r²SCAN gives orthorhombic RbAuTe [Pmma] (temperature: 600, doping: 20) an electron conductivity effective mass m*c (n = 10²⁰ cm⁻³, T = 600 K) of 0.40 m₀, a Fermi surface complexity factor at 600 K for an electron concentration of 10²⁰ cm⁻³ of 1.4, a best-axis power factor S²σ at optimal electron doping at 600 K for a relaxation time of 10 fs of 21.9 μW/(cm K²), an inertial (conductivity) effective mass at 600 K with 10²⁰ holes/cm³ of 0.57 m₀, a p-type Fermi surface complexity factor Nv*K* at 10²⁰ cm⁻³ and 600 K of 3.7 and a p-type PF_max (best axis, 600 K, τ = 10 fs) of 70.8 μW/(cm K²).
r²SCAN gives trigonal SrGaSiH [P3m1] (temperature: 600, doping: 20) an electron conductivity effective mass m*c (n = 10²⁰ cm⁻³, T = 600 K) of 0.31 m₀, a Fermi surface complexity factor at 600 K for an electron concentration of 10²⁰ cm⁻³ of 5.7, a best-axis power factor S²σ at optimal electron doping at 600 K for a relaxation time of 10 fs of 48.3 μW/(cm K²), an inertial (conductivity) effective mass at 600 K with 10²⁰ holes/cm³ of 0.58 m₀, a p-type Fermi surface complexity factor Nv*K* at 10²⁰ cm⁻³ and 600 K of 1.5 and a p-type PF_max (best axis, 600 K, τ = 10 fs) of 25.9 μW/(cm K²).